GGA-PBEsol gives the band of the symmetric N-C stretch of CH3 bonded to N (one mode per cell) at the reacting site before the step O-H* + O-SiMe2(NMe2)* → (O)2SiMe2* + HNMe2 (earlier: SiMe2(NMe2)2 binds at O-H and loses NMe2 as HNMe2) on a-SiO<sub>2</sub> (4.1 OH/nm²) (computational cell 1.5 nm² in area) (remark: such values missed their lab check in r2SCAN+rVV10; one small patch, and a learned potential made the glass) a band position (harmonic approximation) of 950 cm^-1.